Formula	Space group	Case	Functional	Remark	Result
beta-gallium(III) oxide	C2/m, no. 12	point defect Mn_{Ga}, Ga sublattice position coordinated by 6 O atoms, mean separation 2.00 Å, total spin magnetization 4 μB (charge state 0), 5 μB (charge state -1)	DD-r2SCAN	the host also self-traps holes; such barriers missed their lab check, and real ones can be far lower	Marcus activation energy for hole capture by the defect in charge state -1 0.92 eV
fragmentation Ta(NH)Cl(a) → TaCl(a) + NH(a) on (10-11)-oriented ε-TaN with nitrogen termination	-	-	harmonic transition-state theory on rev-vdW-DF2	this method missed its lab check on barriers; the saddle has no imaginary mode on a rigid slab	log10 of the rate constant of the forward reaction in s⁻¹ at 200 °C 4.4; log10 of the rate constant of the forward reaction in s⁻¹ at 300 °C 5.8; log10 of the rate constant of the forward reaction in s⁻¹ at 400 °C 6.8; lg(k_rev/s⁻¹) at 300 °C, site-normalised, unit coverages 7.9
monoclinic hafnia	-	point defect Mo_{Hf}, defect charge of +2	DFT-r2SCAN	-	nearest-neighbor Mo–O distance 1.85 Å; spring constant for stretching between molybdenum and the closest oxygen atom 15.0 eV/Å²; Mo–O distance to the 2nd nearest O atom 1.87 Å; Mo–O stretching force constant for the 2nd nearest O atom 11.4 eV/Å²; Mo–O distance (3rd nearest O atom) 1.96 Å; Mo–O stretching force constant for the 3rd nearest O atom 7.2 eV/Å²
In_4/H:Si(100)-(2×1), each dimer atom singly H-capped	-	minimum-energy configuration found, non-reacted with the surface	DFT-PBEsol	the same calculation in r2SCAN+rVV10 missed its lab check; rests on an intact structure that is metastable against reacting with the surface; the flat form isn't level	Eb/n relative to isolated adatoms (positive = attractive) 0.30 eV; reaction energy for cluster(N) → cluster(N−1) + isolated adatom, all adsorbed 0.53 eV; average binding energy per atom of the supported cluster, free-atom reference (positive = bound) 1.75 eV; energy cost of dividing into two surface-bound clusters with 2 and 2 atoms 0.85 eV